First-principles data

## Zn2HfSnO6 [R3, no. 146], -0.5% uniaxial strain along [0001]
DFT (PBE) results
hole mass (harmonic mean over directions): 4.436 m_e
energy relative to the unstrained cell: 0.203 meV/atom
uniaxial stress, positive in tension: -0.887 GPa

## 3C-silicon carbide, +2% biaxial strain in the (001) plane, other dimensions held
Tersoff (force field) results
energy relative to the unstrained cell: 13.10 meV/atom
mean in-plane stress, positive in tension: 9.724 GPa

## ZnSnN2 [Pca21]
r2SCAN meta-GGA results
energy of formation: -0.01 eV/atom

## hexagonal gallium phosphide, +2.4% uniaxial strain along [11-20], other dimensions held
CHGNet 0.3.0 (machine-learned potential) results
energy relative to the unstrained cell: 4.100 meV/atom
uniaxial stress, positive in tension: 2.436 GPa

## CdSnO2 [P4/nmm]
rev-vdW-DF2 results
density of states within about 0.2 eV of the Fermi level: 0.188 states/eV per atom

## Fe3Co6InAl2 [Immm, no. 71], -3.6% biaxial strain in the (001) plane
DFT (PBEsol) results
lattice constant a: 3.883 Å
lattice constant b: 5.540 Å
lattice constant c: 12.40 Å
density: 8.592 g/cm³
mean distance to the nearest neighbour: 2.372 Å
shortest distance from In to its first shell of neighbours: 2.444 Å

## Bi3Se4, sheet
DFT-LDA results
lattice constant a: 4.252 Å
mean distance to the nearest neighbour: 2.874 Å
height between the outermost atoms: 9.887 Å

## BST50 [Fm-3m, no. 225], -2.4% biaxial strain in the (001) plane
DFT (PBEsol) results
energy relative to the unstrained cell: 17.81 meV/atom
mean in-plane stress, positive in tension: -10.11 GPa